DFT results

[r2SCAN+rVV10] a 5-atom Zn cluster on α-cristobalite SiO2(101) with 2.4 OSiMe3 and 2.4 OH per nm², unreacted with the surface (remark: this method missed its lab check; an atom lies within the surface; the flat form may be barely stable, or a saddle; the flat form isn't level): energy of the heaped or upright form less the flat-lying form = -0.75 eV
[r2SCAN+rVV10] 5-atom Sb cluster on Ru(0001) covered by a full monolayer of H in fcc hollow sites, without surface reaction (remark: this method missed its lab check; a larger cell may hold a lower, longer shape): energy of the heaped or upright form less the flat-lying form = 1.66 eV
[RPBE] Zn_5 cluster on the clean RuAl(110) surface, without surface reaction (remark: the same calculation in r2SCAN+rVV10 missed its lab check): energy of the heaped or upright form less the flat-lying form = 1.18 eV
[rev-vdW-DF2] a 3-atom Bi cluster on Si(111), with one CH3 on each top Si atom, unreacted with the surface (remark: the same calculation in r2SCAN+rVV10 missed its lab check): energy of the heaped or upright form less the flat-lying form = 0.08 eV
[RPBE] a 3-atom Zn cluster on Ti(0001), unreacted with the surface (remark: the same calculation in r2SCAN+rVV10 missed its lab check; the slab's magnetism may be an artefact): energy of the heaped or upright form less the flat-lying form = 0.99 eV
[rev-vdW-DF2] a 6-atom Pd cluster on monolayer MoTe2, unreacted with the surface (remark: the same calculation in r2SCAN+rVV10 missed its lab check): energy of the heaped or upright form less the flat-lying form = 0.05 eV
[r2SCAN+rVV10] 5-atom Al cluster on clean TiSi2(001) in the C54 structure, without surface reaction (remark: this method missed its lab check; the thin slab distorts; the surface is metastable, as it has a lower form): energy of the heaped or upright form less the flat-lying form = 1.37 eV
[r2SCAN+rVV10] Re_5 cluster adsorbed on Mo(110), without surface reaction (remark: this method missed its lab check): energy of the heaped or upright form less the flat-lying form = 0.93 eV
[rev-vdW-DF2] Bi_5 cluster on the clean InP(110) surface, without surface reaction (remark: the same calculation in r2SCAN+rVV10 missed its lab check; may include a change of the surface itself): energy of the heaped or upright form less the flat-lying form = 0.08 eV
[r2SCAN+rVV10] Zn_2 on OH-covered monoclinic HfO2(-111) (terminal OH: 2.3 nm⁻², bridging OH: 2.3 nm⁻²), without surface reaction (remark: this method missed its lab check; the heaped form may be barely stable, or a saddle): energy of the heaped or upright form less the flat-lying form = 0.49 eV
[RPBE] In_3 cluster on the clean NiAl(110) surface, without surface reaction (remark: the same calculation in r2SCAN+rVV10 missed its lab check): energy of the heaped or upright form less the flat-lying form = 0.54 eV
[DFT (PBEsol)] Re_5 cluster adsorbed on Rh(111), without surface reaction (remark: the same calculation in r2SCAN+rVV10 missed its lab check): energy of the heaped or upright form less the flat-lying form = 0.32 eV